Simulation summary

Q: What does r2SCAN+SOC give for a (001)-oriented surface of HgP2 (mercury phosphide) in P4_32_12 (d_slab = 19.6 Å) (remark: doubtful: it includes the strain energy of another functional's geometry)?
A: The surface energy γ is 0.40 J m-2.